formula & symmetry & case & expt. & functional & remark & result \\
\hline
Sc2TiNb3Mo3Ga3 & Cmm2, no. 35 & - & - & PET-OMAD-S (machine-learned potential) & - & polycrystalline transverse sound velocity 2.772 km s⁻¹; elastic Debye temperature θ_D 361.9 K \\
Ba3CaTa2O9 & P-3m1 & - & - & DFT (LDA) & - & calculated energy band gap 3.24 eV \\
ordered Mg0.2Cd0.8S0.2Se0.8 & Imm2, no. 44 & - & - & r²SCAN+D4 & - & hole effective mass (harmonic mean over directions) 0.356 m_0 \\
TiAlN2 & I4_1/amd, no. 141 & - & - & r²SCAN+rVV10 & - & volume per atom 8.9 A^3/atom \\
In3Al2P4Sb & R3m & +3% biaxial strain in the (0001) plane & - & DFT-r2SCAN & doubtful: the gap is so narrow that the bands may be crossed or inverted & calculated energy band gap 0.09 eV \\
ZnGa2S2Te2 & P1, no. 1 & - & - & DFT-r2SCAN & - & a-axis length 5.577 Å; b-axis length 5.772 Å; c-axis length 6.772 Å; density ρ 4.818 g/cm³; mean nearest-neighbour distance 2.404 Å; avg. distance from S to its 3 NNs 2.331 Å \\
kesterite Cu2ZnSnSe4 & I-4 & at 6 GPa & Cu2ZnSnSe4 (kesterite, I-4) at ambient pressure: band gap 1.05 eV (direct, at zone centre, diffuse reflectance and transmission) & GW (G₀W₀@r²SCAN) & - & calculated direct band gap 0.501 eV \\
Zn3Ga2Se6 & R3 & -1% uniaxial strain along [0001] & - & DFT-r2SCAN & - & mean strain normal to the load axis 0.217 % \\
ScCu2Zn & Fm-3m, no. 225 & on the lattice of ScAu2Zn & - & DFT-HSE06 & - & density of states within about 0.2 eV of the Fermi energy 0.564 states/eV per atom; ⟨v_F⟩ 5.790 10⁵ m/s \\
Hg2AsI2 & P-1, no. 2 & at 4 GPa & - & r²SCAN+D3(BJ) & - & volume per atom 29.1 A^3/atom \\
Ca3InO & Pm-3m, no. 221 & - & - & SevenNet-0 (machine-learned potential) & - & Voigt–Reuss–Hill shear modulus 30.18 GPa; VRH-averaged elastic modulus E 75.75 GPa; elastic stiffness coefficient c11 82.44 GPa; elastic stiffness coefficient c12 36.04 GPa; elastic stiffness coefficient c44 35.99 GPa; ν_H 0.255 \\
Pb2ZnSn3Se6 & C2/m & - & - & rSCAN & - & calculated energy band gap 0.49 eV \\